formula	system	functional	remark	Zn 2p binding energy relative to the average for zinc in the defect-free film [eV]
a-InGaZnO (In:Ga:Zn = 1:1:2)	Zn atom (with a share of the trapped electrons; neighbours O at 1.98, 2.00 and 2.12 Å; nearest metal Zn at 2.74 Å; 4.29 Å from the defect) at interstitial H (charge -1; as a hydroxyl; nearest metals Zn at 2.4 Å, Zn at 2.4 Å, Zn at 2.5 Å, Ga at 2.8 Å and In at 3.0 Å)	r2SCAN ΔSCF	not checked against measurements; a learned potential made the glass; it may ionize in a larger cell; metals trap two of the electrons, and in HSE06 such forms are almost never as stable as charge +1; without the cell's charged background, about 0.2 eV higher per unit of positive charge	-0.22
low-density amorphous InGaZnO₄ (5.53 g/cm³)	Zn atom (with a share of the trapped electrons; neighbours O at 1.91 and 2.03 Å; nearest metal Ga at 2.50 Å; 1.75 Å from the defect) at an O vacancy (charge 0; the missing O was bonded to 1 Ga and 3 Zn; nearest metals Zn at 1.7 Å, Ga at 1.8 Å, Zn at 2.2 Å, Zn at 3.3 Å and Zn at 3.5 Å)	r2SCAN ΔSCF	not checked against measurements; a learned potential made the glass	0.11
amorphous In-Ga-Zn oxide (In:Ga:Zn = 1:3:2)	Zn atom (with a share of the trapped electrons; neighbours O at 1.88, 2.01 and 2.14 Å; nearest metal Ga at 2.44 Å; 1.4 Å from the defect) at an O vacancy (charge 0; the missing O was bonded to 1 Ga and 3 Zn; nearest metals Zn at 1.4 Å, Ga at 1.6 Å, Zn at 2.0 Å, Zn at 2.0 Å and Ga at 3.1 Å)	r2SCAN ΔSCF	not checked against measurements; a learned potential made the glass	-0.07
amorphous indium-zinc oxide (1:3 In:Zn)	Zn atom (neighbours O at 1.95, 1.95 and 2.00 Å; H at 1.58 Å; nearest metal Zn at 2.83 Å; 1.58 Å from the defect) at an O vacancy holding two H (charge 0; as two H on metals; the missing O was bonded to 1 In and 3 Zn; nearest metals Zn at 1.9 Å, Zn at 2.1 Å, Zn at 2.2 Å, In at 2.3 Å and Zn at 3.0 Å)	r2SCAN ΔSCF	not checked against measurements; a learned potential made the glass	0.23